DFT results

HgBeS2 in R3m | PET-OMAD-S (machine-learned potential) | volume per atom 19.1 A^3/atom
Al4B2N4AsP in Cm | r2SCAN+D3(BJ)-ATM | volume per atom 11.3 A^3/atom